Relaxed structures from a DFT study of an adatom of Al on the Se face on free-standing monolayer MoSSe (Janus 2H)

They can include metastable forms and reference structures, such as a clean host or a free molecule. Learned potentials proposed many of the starting structures, and made any amorphous part.

A slab (AlMo36S36Se36, charge -1), relaxed in r2SCAN+rVV10:
109
Lattice="19.4219 0 0 -9.7109 16.8198 0 0 0 19" pbc="T T F"
Al 16.512 0.187 6.898
Se 0.011 1.875 8.76
Se 3.241 1.866 8.845
Se 12.944 1.882 8.836
Se 16.18 1.914 8.773
Se 1.619 4.677 8.845
Se 14.552 4.695 8.843
Se 0 13.082 8.843
Se 3.229 13.071 8.826
Se 6.484 13.071 8.835
Se 9.724 13.057 8.843
Se 1.605 15.884 8.826
Se 4.839 15.876 8.771
Se 8.129 15.857 8.773
Se 6.475 1.871 8.857
Se 9.71 1.874 8.851
Se -1.607 4.662 8.857
Se 4.857 4.672 8.856
Se 8.09 4.675 8.858
Se 11.324 4.684 8.856
Se -3.234 7.476 8.858
Se 0.002 7.476 8.853
Se 3.24 7.475 8.857
Se 6.476 7.471 8.858
Se 9.711 7.475 8.862
Se 12.945 7.482 8.859
Se -4.854 10.279 8.857
Se -1.619 10.28 8.852
Se 1.619 10.278 8.851
Se 4.859 10.275 8.851
Se 8.1 10.267 8.855
Se 11.334 10.272 8.859
Se -6.471 13.084 8.858
Se -3.235 13.08 8.852
Se -8.095 15.899 8.857
Se -4.854 15.886 8.853
Se -1.619 15.885 8.852
Mo 3.241 0.003 10.541
Mo 6.474 0 10.545
Mo 9.714 0.003 10.536
Mo -0.008 0.088 10.526
Mo -1.545 2.751 10.525
Mo 1.604 2.795 10.527
Mo 4.855 2.805 10.545
Mo 8.095 2.804 10.547
Mo 11.329 2.804 10.541
Mo 14.556 2.83 10.536
Mo 0.005 5.608 10.541
Mo 3.238 5.604 10.545
Mo 6.473 5.606 10.55
Mo 12.944 5.612 10.548
Mo 16.167 5.602 10.543
Mo -4.851 8.413 10.549
Mo -1.612 8.414 10.546
Mo 1.619 8.409 10.545
Mo 4.858 8.411 10.547
Mo -6.469 11.214 10.549
Mo -3.234 11.214 10.546
Mo 0.001 11.22 10.54
Mo 3.241 11.213 10.536
Mo 6.474 11.212 10.54
Mo 9.714 11.207 10.548
Mo -4.848 14.02 10.546
Mo -1.612 14.013 10.54
Mo 1.624 14.019 10.525
Mo 4.857 14.024 10.513
Mo 8.11 13.993 10.536
Mo 11.317 14.002 10.543
Mo 3.244 16.817 10.513
Mo 6.464 16.813 10.461
Mo 9.707 5.609 10.552
Mo 8.093 8.404 10.552
Mo 11.33 8.41 10.554
S 12.961 1.859 12.049
S 16.197 1.853 12.006
S -1.615 4.646 12.044
S 3.249 13.091 12.047
S 6.473 13.097 12.049
S -8.113 15.901 12.044
S 1.632 15.89 12.047
S 4.878 15.897 12.024
S 8.086 15.902 12.006
S 0.018 1.878 12.102
S 3.23 1.869 12.058
S 6.473 1.869 12.068
S 9.715 1.864 12.064
S 1.616 4.665 12.058
S 4.853 4.67 12.07
S 8.09 4.67 12.073
S 11.329 4.669 12.071
S 14.56 4.67 12.069
S -3.232 7.471 12.066
S 0 7.472 12.068
S 3.237 7.474 12.068
S 6.471 7.474 12.073
S 9.711 7.475 12.077
S 12.952 7.477 12.074
S -4.851 10.281 12.072
S -1.613 10.282 12.067
S 1.622 10.285 12.062
S 4.854 10.284 12.064
S 8.09 10.279 12.071
S 11.334 10.281 12.074
S -6.475 13.088 12.066
S -3.231 13.084 12.067
S 0.012 13.089 12.06
S 9.706 13.077 12.068
S -4.859 15.886 12.068
S -1.612 15.884 12.062

A slab (AlMo36S36Se36, charge -1), relaxed in r2SCAN+rVV10:
109
Lattice="19.4219 0 0 -9.7109 16.8198 0 0 0 19" pbc="T T F"
Al 9.709 16.447 6.898
Se -0.001 1.892 8.772
Se 3.249 1.87 8.836
Se 16.169 1.87 8.835
Se -1.625 4.688 8.826
Se 1.623 4.689 8.826
Se 14.56 4.675 8.85
Se -0.001 7.48 8.843
Se 8.086 10.28 8.845
Se 11.332 10.28 8.844
Se 9.709 13.073 8.76
Se -8.051 15.871 8.773
Se -4.829 15.891 8.842
Se 4.826 15.891 8.843
Se 8.048 15.871 8.772
Se 6.486 1.872 8.855
Se 9.709 1.873 8.86
Se 12.933 1.872 8.855
Se 4.859 4.675 8.851
Se 8.094 4.677 8.857
Se 11.324 4.677 8.857
Se -3.238 7.479 8.851
Se 3.236 7.48 8.852
Se 6.474 7.478 8.857
Se 9.709 7.479 8.855
Se 12.945 7.477 8.856
Se -4.857 10.281 8.852
Se -1.618 10.282 8.851
Se 1.615 10.282 8.852
Se 4.854 10.281 8.853
Se -6.489 13.081 8.856
Se -3.239 13.083 8.856
Se -0.001 13.084 8.856
Se 3.236 13.083 8.858
Se 6.485 13.08 8.857
Se -1.612 15.889 8.858
Se 1.61 15.889 8.858
Mo -0.001 0.015 10.46
Mo 3.265 0 10.536
Mo 6.479 0.004 10.547
Mo 12.939 0.004 10.548
Mo 16.154 0.001 10.536
Mo -1.615 2.802 10.513
Mo 1.61 2.803 10.513
Mo 4.855 2.808 10.541
Mo 14.564 2.808 10.54
Mo -0.001 5.605 10.526
Mo 3.237 5.607 10.537
Mo 6.473 5.608 10.547
Mo 9.709 5.612 10.549
Mo 12.947 5.608 10.546
Mo 16.182 5.606 10.536
Mo -4.857 8.414 10.544
Mo -1.615 8.41 10.54
Mo 1.611 8.41 10.541
Mo 4.854 8.414 10.546
Mo 8.093 8.414 10.545
Mo 11.325 8.414 10.545
Mo -3.237 11.21 10.544
Mo -0.002 11.214 10.545
Mo 3.235 11.21 10.546
Mo 6.473 11.211 10.541
Mo 9.709 11.234 10.527
Mo 12.946 11.212 10.54
Mo -4.851 14.038 10.542
Mo -1.619 14.016 10.548
Mo 1.616 14.016 10.548
Mo 4.848 14.038 10.543
Mo 8.171 13.982 10.526
Mo 11.247 13.983 10.525
Mo 9.71 0.003 10.552
Mo 8.095 2.809 10.552
Mo 11.323 2.809 10.551
S -0.002 1.847 12.024
S 3.22 1.866 12.049
S 16.197 1.867 12.05
S -1.618 4.662 12.047
S 1.615 4.662 12.048
S -6.499 13.096 12.043
S 6.496 13.096 12.044
S -8.113 15.886 12.006
S 8.109 15.887 12.005
S 6.471 1.875 12.07
S 9.709 1.872 12.076
S 12.949 1.875 12.07
S 4.849 4.675 12.064
S 8.09 4.679 12.073
S 11.329 4.679 12.072
S 14.57 4.675 12.064
S -3.235 7.474 12.061
S -0.002 7.466 12.06
S 3.231 7.474 12.063
S 6.473 7.48 12.068
S 9.71 7.483 12.07
S 12.946 7.48 12.067
S -4.859 10.285 12.067
S -1.619 10.277 12.066
S 1.616 10.277 12.067
S 4.856 10.285 12.069
S 8.096 10.289 12.058
S 11.323 10.289 12.058
S -3.244 13.084 12.065
S -0.002 13.081 12.071
S 3.24 13.084 12.066
S 9.709 13.067 12.102
S -4.855 15.895 12.068
S -1.62 15.885 12.073
S 1.617 15.885 12.073
S 4.852 15.896 12.068

A slab (AlMo36S36Se36, charge -1), relaxed in r2SCAN+rVV10:
109
Lattice="19.4219 0 0 -9.7109 16.8198 0 0 0 19" pbc="T T F"
Al 19.097 0.184 6.898
Se 0.004 1.913 8.773
Se 3.24 1.882 8.838
Se 6.475 1.874 8.85
Se 12.945 1.865 8.844
Se 16.176 1.874 8.76
Se 1.633 4.694 8.842
Se 14.567 4.676 8.844
Se -4.856 10.278 8.85
Se 11.325 10.275 8.849
Se -6.467 13.071 8.825
Se -3.237 13.082 8.841
Se 6.463 13.058 8.843
Se 9.701 13.072 8.835
Se -8.076 15.876 8.772
Se -4.842 15.884 8.825
Se -1.618 15.885 8.85
Se 8.055 15.858 8.772
Se 9.71 1.871 8.855
Se -1.63 4.663 8.855
Se 4.861 4.683 8.855
Se 8.095 4.675 8.856
Se 11.329 4.672 8.854
Se -3.238 7.476 8.852
Se -0.003 7.476 8.857
Se 3.24 7.481 8.858
Se 6.474 7.475 8.86
Se 9.71 7.471 8.856
Se 12.946 7.475 8.856
Se -1.617 10.28 8.85
Se 1.618 10.279 8.856
Se 4.852 10.272 8.858
Se 8.085 10.268 8.854
Se -0.001 13.08 8.85
Se 3.235 13.084 8.857
Se 1.618 15.886 8.851
Se 4.858 15.899 8.856
Mo 6.472 0.003 10.535
Mo 9.712 0 10.543
Mo 12.944 0.003 10.54
Mo 16.193 0.088 10.525
Mo 1.627 2.831 10.538
Mo 4.857 2.804 10.54
Mo 8.09 2.804 10.546
Mo 11.331 2.805 10.544
Mo 14.581 2.794 10.527
Mo 17.732 2.753 10.525
Mo 0.019 5.602 10.542
Mo 3.241 5.611 10.548
Mo 9.712 5.606 10.548
Mo 12.947 5.604 10.544
Mo 16.18 5.608 10.54
Mo -4.855 8.409 10.543
Mo -1.625 8.414 10.544
Mo 1.615 8.413 10.548
Mo 11.327 8.411 10.545
Mo -3.238 11.22 10.538
Mo -0.002 11.214 10.544
Mo 3.233 11.214 10.548
Mo 6.472 11.207 10.548
Mo 9.711 11.212 10.54
Mo 12.944 11.213 10.535
Mo -8.095 14.024 10.512
Mo -4.861 14.02 10.524
Mo -1.625 14.014 10.538
Mo 1.612 14.02 10.545
Mo 4.869 14.003 10.542
Mo 8.076 13.993 10.537
Mo -9.702 16.814 10.462
Mo -6.48 16.816 10.513
Mo 6.478 5.609 10.551
Mo 4.855 8.41 10.552
Mo 8.092 8.405 10.551
S -0.012 1.853 12.008
S 3.224 1.859 12.049
S -1.622 4.647 12.044
S -6.485 13.091 12.046
S 9.713 13.097 12.05
S -8.114 15.897 12.024
S -4.868 15.89 12.047
S 4.876 15.901 12.044
S 8.099 15.902 12.007
S 6.471 1.864 12.063
S 9.712 1.869 12.067
S 12.956 1.869 12.057
S 16.168 1.879 12.102
S 1.625 4.671 12.069
S 4.857 4.669 12.07
S 8.095 4.67 12.071
S 11.333 4.67 12.069
S 14.57 4.665 12.057
S -3.236 7.472 12.067
S -0.005 7.471 12.065
S 3.233 7.477 12.073
S 6.474 7.475 12.076
S 9.714 7.474 12.071
S 12.948 7.474 12.066
S -4.858 10.285 12.06
S -1.624 10.283 12.065
S 1.614 10.281 12.071
S 4.852 10.28 12.073
S 8.096 10.279 12.07
S 11.331 10.284 12.063
S -3.249 13.089 12.058
S -0.006 13.084 12.066
S 3.238 13.088 12.065
S 6.479 13.077 12.069
S -1.625 15.884 12.06
S 1.622 15.886 12.067

A slab (AlMo36S36Se36, charge -1, net moment 2 μB), relaxed in r2SCAN+rVV10:
109
Lattice="19.4219 0 0 -9.7109 16.8198 0 0 0 19" pbc="T T F"
Al 15.972 0.117 6.924
Se 0.017 1.882 8.835
Se 9.7 1.873 8.849
Se 12.929 1.881 8.799
Se 16.182 1.916 8.8
Se 11.322 4.682 8.85
Se 14.555 4.683 8.849
Se 6.472 13.063 8.835
Se 9.721 13.069 8.837
Se -8.075 15.885 8.837
Se 1.604 15.892 8.849
Se 4.814 15.866 8.799
Se 8.122 15.869 8.797
Se 3.244 1.875 8.855
Se 6.472 1.872 8.859
Se -1.607 4.689 8.85
Se 1.624 4.684 8.858
Se 4.856 4.677 8.861
Se 8.088 4.676 8.859
Se -3.237 7.479 8.859
Se 0.002 7.483 8.86
Se 3.237 7.477 8.862
Se 6.471 7.475 8.861
Se 9.708 7.477 8.859
Se 12.946 7.482 8.856
Se -4.854 10.281 8.856
Se -1.619 10.28 8.859
Se 1.614 10.275 8.861
Se 4.849 10.27 8.858
Se 8.091 10.272 8.855
Se 11.331 10.277 8.855
Se -6.47 13.081 8.85
Se -3.238 13.081 8.856
Se -0.002 13.082 8.859
Se 3.229 13.065 8.851
Se -4.852 15.887 8.855
Se -1.624 15.885 8.856
Mo 0.002 0.007 10.519
Mo 3.24 0.002 10.539
Mo 6.472 0.002 10.548
Mo 9.705 0.005 10.541
Mo 12.932 0.051 10.522
Mo -1.595 2.815 10.535
Mo 1.622 2.808 10.542
Mo 4.856 2.806 10.549
Mo 8.09 2.808 10.547
Mo 11.332 2.803 10.533
Mo 14.518 2.792 10.522
Mo -3.234 5.604 10.542
Mo 0.003 5.614 10.548
Mo 9.706 5.609 10.547
Mo 12.942 5.611 10.541
Mo -4.856 8.413 10.546
Mo -1.62 8.414 10.549
Mo 8.091 8.409 10.549
Mo 11.328 8.412 10.548
Mo -6.475 11.216 10.543
Mo -3.237 11.215 10.549
Mo -0.004 11.215 10.55
Mo 3.233 11.209 10.548
Mo 6.472 11.211 10.542
Mo 9.712 11.212 10.54
Mo -8.092 14.017 10.534
Mo -4.857 14.018 10.543
Mo -1.621 14.017 10.546
Mo 1.622 14.018 10.542
Mo 4.859 13.99 10.537
Mo 8.09 14.013 10.518
Mo 6.487 16.815 10.483
Mo 3.238 5.611 10.552
Mo 6.474 5.608 10.553
Mo 1.62 8.41 10.554
Mo 4.854 8.409 10.552
S 16.178 1.861 12.013
S 4.859 15.898 12.012
S 8.083 15.892 12.025
S -0.003 1.862 12.054
S 3.236 1.867 12.064
S 6.474 1.871 12.069
S 9.713 1.872 12.06
S 12.94 1.875 12.071
S -1.615 4.669 12.063
S 1.618 4.674 12.069
S 4.855 4.673 12.073
S 8.093 4.673 12.071
S 11.329 4.671 12.06
S 14.559 4.66 12.052
S -3.24 7.472 12.065
S -0.003 7.478 12.073
S 3.238 7.476 12.076
S 6.474 7.478 12.073
S 9.71 7.476 12.069
S 12.949 7.475 12.067
S -4.859 10.281 12.068
S -1.621 10.281 12.072
S 1.616 10.282 12.073
S 4.855 10.28 12.069
S 8.094 10.282 12.064
S 11.328 10.284 12.065
S -6.479 13.086 12.061
S -3.24 13.086 12.068
S 0.002 13.088 12.065
S 3.241 13.082 12.063
S 6.481 13.089 12.055
S 9.702 13.088 12.051
S -8.101 15.892 12.05
S -4.86 15.886 12.065
S -1.617 15.887 12.067
S 1.626 15.899 12.052

A slab (AlMo36S36Se36, charge -1, net moment 2 μB), relaxed in HSE06:
109
Lattice="19.289 0 0 -9.6445 16.7047 0 0 0 19" pbc="T T F"
Al 6.207 16.686 6.919
Se 12.822 1.898 8.829
Se 6.459 12.961 8.825
Se 8.084 15.741 8.808
Se 4.771 15.763 8.849
Se 0.013 1.863 8.851
Se 3.22 1.859 8.867
Se 6.424 1.861 8.872
Se 9.624 1.868 8.867
Se 16.054 1.869 8.859
Se -1.605 4.643 8.866
Se 1.609 4.647 8.872
Se 4.819 4.645 8.874
Se 8.029 4.648 8.871
Se 11.238 4.663 8.863
Se 14.458 4.66 8.857
Se -3.211 7.427 8.868
Se 0.002 7.428 8.874
Se 3.214 7.429 8.877
Se 6.427 7.427 8.872
Se 9.645 7.43 8.865
Se 12.862 7.435 8.862
Se -4.814 10.208 8.865
Se -1.604 10.208 8.871
Se 1.612 10.212 8.877
Se 4.821 10.206 8.872
Se 8.049 10.197 8.862
Se 11.265 10.203 8.859
Se -6.417 12.988 8.86
Se -3.213 12.99 8.866
Se -0.005 12.99 8.868
Se 3.219 12.993 8.885
Se 9.669 12.971 8.854
Se -8.015 15.774 8.857
Se -4.816 15.776 8.866
Se -1.616 15.779 8.869
Se 1.579 15.783 8.866
Mo 3.222 -0.001 10.546
Mo -1.594 2.78 10.537
Mo 1.609 2.783 10.545
Mo 11.237 2.812 10.543
Mo 14.404 2.814 10.539
Mo 12.858 5.587 10.543
Mo 16.072 5.568 10.546
Mo -4.821 8.355 10.548
Mo 11.257 8.357 10.547
Mo -6.423 11.135 10.545
Mo 6.451 11.13 10.542
Mo 9.662 11.126 10.541
Mo -8.025 13.915 10.538
Mo -4.82 13.919 10.547
Mo 8.057 13.894 10.527
Mo -9.63 16.702 10.53
Mo 6.508 16.654 10.528
Mo 6.423 0.002 10.552
Mo 9.626 0.007 10.551
Mo 12.769 0.105 10.553
Mo 4.818 2.787 10.554
Mo 8.026 2.795 10.552
Mo -0.002 5.569 10.552
Mo 3.212 5.571 10.557
Mo 6.426 5.574 10.555
Mo 9.638 5.583 10.55
Mo -1.607 8.353 10.553
Mo 1.606 8.353 10.558
Mo 4.825 8.354 10.556
Mo 8.043 8.351 10.55
Mo -3.214 11.136 10.55
Mo -0.004 11.138 10.555
Mo 3.219 11.133 10.558
Mo 4.902 13.846 10.555
Mo -1.614 13.916 10.55
Mo 1.581 13.93 10.551
S 16.049 1.836 12.016
S 4.803 15.787 11.998
S -0.005 1.845 12.051
S 3.211 1.854 12.064
S 6.424 1.858 12.067
S 9.634 1.87 12.061
S 12.831 1.907 12.081
S -1.612 4.626 12.059
S 1.603 4.637 12.066
S 4.819 4.643 12.07
S 8.034 4.649 12.068
S 11.246 4.663 12.061
S 14.456 4.652 12.062
S -3.216 7.422 12.064
S -0.003 7.423 12.07
S 3.215 7.428 12.072
S 6.433 7.429 12.069
S 9.649 7.432 12.066
S 12.861 7.433 12.065
S -4.82 10.209 12.065
S -1.61 10.208 12.069
S 1.608 10.213 12.072
S 4.835 10.214 12.065
S 8.053 10.205 12.061
S 11.263 10.208 12.063
S -6.426 12.99 12.06
S -3.218 12.991 12.066
S -0.009 12.994 12.069
S 3.219 13.007 12.054
S 6.48 12.968 12.079
S 9.661 12.982 12.052
S 8.069 15.749 12.056
S -8.033 15.775 12.053
S -4.823 15.774 12.065
S -1.617 15.776 12.066
S 1.583 15.784 12.066

A slab (AlMo36S36Se36, charge -1), relaxed in HSE06:
109
Lattice="19.289 0 0 -9.6445 16.7047 0 0 0 19" pbc="T T F"
Al 15.885 -0.001 6.925
Se 0.011 1.861 8.834
Se 12.824 1.916 8.796
Se 16.051 1.873 8.835
Se -1.606 4.644 8.848
Se 11.238 4.667 8.844
Se 14.458 4.669 8.836
Se 9.646 7.428 8.847
Se 12.862 7.439 8.843
Se -4.814 10.211 8.849
Se 8.052 10.189 8.843
Se 11.266 10.204 8.842
Se 6.464 12.945 8.799
Se -6.418 12.99 8.846
Se -0.006 12.988 8.85
Se 9.668 12.971 8.838
Se 4.76 15.741 8.848
Se 8.073 15.742 8.798
Se -8.018 15.772 8.842
Se 3.219 1.855 8.852
Se 6.426 1.857 8.858
Se 9.628 1.864 8.852
Se 1.608 4.642 8.855
Se 4.819 4.639 8.858
Se 8.031 4.644 8.854
Se -3.211 7.43 8.85
Se 0 7.424 8.856
Se 3.213 7.421 8.859
Se 6.429 7.42 8.854
Se -1.605 10.208 8.854
Se 1.609 10.204 8.858
Se 4.822 10.195 8.852
Se -3.211 12.992 8.853
Se 3.214 12.977 8.862
Se -4.815 15.775 8.852
Se -1.609 15.779 8.856
Se 1.593 15.784 8.861
Mo 6.427 -0.001 10.538
Mo 9.632 0.008 10.537
Mo 12.801 0.14 10.531
Mo -1.597 2.78 10.517
Mo 1.606 2.779 10.529
Mo 4.818 2.783 10.538
Mo 8.029 2.792 10.537
Mo 11.241 2.817 10.525
Mo 14.396 2.829 10.522
Mo -3.217 5.572 10.527
Mo -0.003 5.566 10.534
Mo 3.213 5.565 10.539
Mo 6.427 5.568 10.538
Mo 9.639 5.583 10.532
Mo 12.857 5.593 10.525
Mo 1.605 8.348 10.54
Mo 4.826 8.346 10.537
Mo 8.044 8.346 10.532
Mo -4.821 8.358 10.531
Mo -1.608 8.353 10.536
Mo 11.257 8.358 10.529
Mo -6.423 11.136 10.53
Mo -3.213 11.136 10.535
Mo -0.005 11.134 10.537
Mo 3.219 11.121 10.538
Mo 6.454 11.121 10.522
Mo 9.662 11.123 10.524
Mo 4.905 13.822 10.53
Mo -8.028 13.915 10.523
Mo -4.82 13.919 10.534
Mo -1.61 13.917 10.536
Mo 1.587 13.91 10.535
Mo 8.049 13.883 10.511
Mo -9.634 16.703 10.513
Mo -6.424 16.701 10.531
Mo 6.479 16.652 10.507
S -0.011 1.844 12.034
S 16.04 1.836 11.993
S 3.209 1.851 12.049
S 9.64 1.87 12.044
S -1.614 4.625 12.041
S 1.601 4.633 12.049
S 11.247 4.666 12.043
S 14.455 4.661 12.047
S -3.216 7.424 12.046
S 9.65 7.431 12.049
S 12.861 7.436 12.048
S -4.82 10.21 12.049
S 4.837 10.204 12.044
S 8.054 10.198 12.043
S 11.262 10.207 12.047
S -6.428 12.991 12.045
S 3.222 12.991 12.037
S 9.657 12.979 12.035
S 8.054 15.748 12.029
S -8.038 15.774 12.038
S 1.606 15.785 12.037
S 4.795 15.764 11.977
S 6.427 1.856 12.052
S 12.83 1.919 12.075
S 4.82 4.639 12.054
S 8.036 4.646 12.051
S -0.005 7.42 12.052
S 3.215 7.422 12.053
S 6.434 7.423 12.051
S -1.609 10.207 12.053
S 1.607 10.206 12.053
S -3.216 12.991 12.052
S -0.007 12.988 12.054
S 6.479 12.954 12.063
S -4.823 15.773 12.051
S -1.609 15.776 12.053

A slab (AlMo36S36Se36, charge -2, net moment 1 μB), relaxed in r2SCAN+rVV10:
109
Lattice="19.4219 0 0 -9.7109 16.8198 0 0 0 19" pbc="T T F"
Al 16.523 0.194 6.902
Se 0.015 1.878 8.771
Se 3.247 1.871 8.849
Se 12.942 1.878 8.838
Se 16.192 1.91 8.793
Se 1.625 4.679 8.848
Se 0 13.082 8.847
Se 3.231 13.073 8.833
Se 6.479 13.07 8.835
Se 1.608 15.884 8.833
Se 4.842 15.877 8.785
Se 8.134 15.869 8.784
Se 6.478 1.872 8.86
Se 9.711 1.875 8.856
Se -1.603 4.673 8.854
Se 4.862 4.675 8.859
Se 8.095 4.677 8.862
Se 11.329 4.684 8.858
Se 14.559 4.688 8.853
Se -3.233 7.478 8.859
Se 0.003 7.479 8.857
Se 3.242 7.476 8.86
Se 6.48 7.475 8.862
Se 9.715 7.478 8.864
Se 12.949 7.481 8.863
Se -4.852 10.281 8.858
Se -1.617 10.282 8.854
Se 1.621 10.279 8.854
Se 4.862 10.275 8.856
Se 8.103 10.272 8.858
Se 11.335 10.276 8.862
Se -6.47 13.084 8.859
Se -3.233 13.082 8.854
Se 9.719 13.066 8.854
Se -8.084 15.899 8.855
Se -4.851 15.887 8.856
Se -1.617 15.887 8.854
Mo 3.244 0.005 10.542
Mo 6.479 0.002 10.546
Mo 9.714 0.001 10.539
Mo 0.016 0.085 10.528
Mo -1.534 2.779 10.529
Mo 1.605 2.797 10.531
Mo 4.862 2.809 10.548
Mo 8.095 2.805 10.549
Mo 11.333 2.808 10.543
Mo 14.544 2.82 10.542
Mo 0.009 5.608 10.543
Mo 3.244 5.607 10.546
Mo 12.948 5.611 10.549
Mo 16.182 5.606 10.543
Mo -1.617 8.415 10.546
Mo 1.624 8.413 10.547
Mo 4.857 8.411 10.55
Mo -6.466 11.216 10.549
Mo -3.233 11.215 10.547
Mo 0.004 11.219 10.541
Mo 3.241 11.214 10.538
Mo 6.479 11.213 10.543
Mo -8.093 14.015 10.544
Mo -4.851 14.017 10.547
Mo -1.611 14.017 10.54
Mo 1.619 14.018 10.531
Mo 4.859 14.025 10.518
Mo 8.092 13.985 10.544
Mo 3.246 16.816 10.517
Mo 6.461 16.803 10.483
Mo 6.476 5.607 10.552
Mo 9.714 5.611 10.553
Mo -4.847 8.416 10.55
Mo 8.099 8.411 10.553
Mo 11.33 8.411 10.555
Mo 9.716 11.208 10.552
S 16.204 1.861 12.007
S 3.247 13.09 12.047
S -8.1 15.902 12.05
S 1.632 15.889 12.048
S 4.871 15.893 12.034
S 8.099 15.898 12.01
S 0.021 1.88 12.098
S 3.234 1.873 12.057
S 6.477 1.87 12.068
S 9.716 1.866 12.063
S 12.955 1.856 12.053
S -1.61 4.657 12.051
S 1.622 4.667 12.058
S 4.857 4.673 12.07
S 8.096 4.671 12.072
S 11.334 4.672 12.07
S 14.566 4.671 12.065
S -3.229 7.473 12.066
S 0.001 7.476 12.065
S 3.239 7.475 12.068
S 6.477 7.478 12.071
S 9.714 7.477 12.077
S 12.955 7.479 12.071
S -4.848 10.284 12.071
S -1.612 10.283 12.065
S 1.624 10.286 12.062
S 4.856 10.285 12.063
S 8.093 10.281 12.071
S 11.338 10.283 12.073
S -6.472 13.088 12.066
S -3.229 13.086 12.065
S 0.009 13.088 12.06
S 6.467 13.092 12.056
S 9.711 13.082 12.066
S -4.855 15.887 12.066
S -1.611 15.885 12.062

A slab (AlMo36S36Se36, net moment 1 μB), relaxed in HSE06:
109
Lattice="19.289 0 0 -9.6445 16.7047 0 0 0 19" pbc="T T F"
Al 6.296 16.628 6.933
Se 0.022 1.869 8.834
Se 12.834 1.898 8.809
Se 16.064 1.907 8.811
Se -1.6 4.657 8.849
Se 14.457 4.666 8.847
Se 6.451 12.95 8.81
Se 9.661 12.972 8.847
Se 4.742 15.731 8.817
Se 8.076 15.743 8.812
Se -8.019 15.776 8.85
Se 3.225 1.859 8.861
Se 6.429 1.857 8.869
Se 9.63 1.863 8.86
Se 1.615 4.648 8.861
Se 4.824 4.641 8.868
Se 8.033 4.644 8.866
Se 11.241 4.659 8.855
Se -3.213 7.431 8.861
Se 0.002 7.428 8.865
Se 3.216 7.423 8.869
Se 6.431 7.419 8.866
Se 9.646 7.426 8.861
Se 12.859 7.435 8.859
Se -4.819 10.211 8.865
Se -1.608 10.209 8.867
Se 1.607 10.202 8.868
Se 4.821 10.192 8.86
Se 8.047 10.19 8.855
Se 11.261 10.204 8.859
Se -6.423 12.991 8.861
Se -3.215 12.993 8.868
Se -0.007 12.988 8.863
Se 3.206 12.967 8.863
Se -4.817 15.777 8.866
Se -1.612 15.78 8.869
Se 1.583 15.782 8.865
Mo 0.002 0.011 10.515
Mo 3.215 0.002 10.542
Mo 9.634 0.012 10.548
Mo 12.819 0.097 10.532
Mo -1.598 2.781 10.514
Mo 1.61 2.786 10.535
Mo 8.035 2.791 10.549
Mo 11.249 2.805 10.532
Mo 14.445 2.796 10.513
Mo -3.215 5.567 10.534
Mo 0.002 5.567 10.542
Mo 9.642 5.577 10.546
Mo 12.855 5.579 10.537
Mo 4.827 8.347 10.549
Mo 8.043 8.347 10.546
Mo -4.822 8.354 10.545
Mo -1.608 8.35 10.548
Mo 11.254 8.354 10.545
Mo -6.429 11.137 10.546
Mo -3.216 11.136 10.55
Mo -0.004 11.136 10.55
Mo 3.22 11.121 10.548
Mo 6.445 11.124 10.532
Mo 9.651 11.128 10.538
Mo 4.881 13.837 10.531
Mo -8.039 13.921 10.534
Mo -4.824 13.922 10.548
Mo -1.61 13.918 10.55
Mo 1.596 13.911 10.541
Mo 8.035 13.897 10.514
Mo 6.422 16.701 10.456
Mo 6.426 0.002 10.552
Mo 4.822 2.785 10.55
Mo 3.216 5.567 10.55
Mo 6.43 5.568 10.551
Mo 1.607 8.348 10.551
S 16.063 1.828 11.995
S -0.009 1.851 12.04
S -1.609 4.624 12.046
S 14.464 4.638 12.045
S 3.219 12.989 12.048
S 9.64 12.992 12.045
S -8.052 15.784 12.046
S 1.609 15.782 12.047
S 4.811 15.771 11.979
S 8.007 15.782 11.996
S 3.21 1.856 12.06
S 6.429 1.858 12.066
S 9.649 1.869 12.058
S 12.855 1.901 12.067
S 1.605 4.636 12.06
S 4.822 4.64 12.067
S 8.039 4.645 12.066
S 11.251 4.652 12.056
S -3.216 7.417 12.058
S -0.002 7.419 12.064
S 3.216 7.423 12.066
S 6.434 7.423 12.066
S 9.648 7.427 12.064
S 12.86 7.427 12.061
S -4.824 10.208 12.064
S -1.609 10.206 12.065
S 1.608 10.206 12.065
S 4.835 10.205 12.058
S 8.046 10.202 12.057
S 11.254 10.209 12.062
S -6.437 12.996 12.059
S -3.218 12.993 12.065
S -0.001 12.992 12.064
S 6.464 12.967 12.066
S -4.828 15.778 12.064
S -1.609 15.779 12.065
